Calculated properties

DFT (r2SCAN) gives hexagonal Ni12Hf2P7 (space group P-6) a states at the Fermi level of 0.33 per eV per atom.

DFT (r2SCAN) predicts that rhombohedral ZnNi2Sr (space group R3m) has a states at the Fermi level of 0.74 per eV per atom.

DFT (r2SCAN) gives tetragonal In2Au4K (space group I4/mcm) a states at the Fermi level of 0.25 per eV per atom.

DFT (r2SCAN) gives Mg8Ni2Pt (space group C2/m) a states at the Fermi level of 0.38 per eV per atom.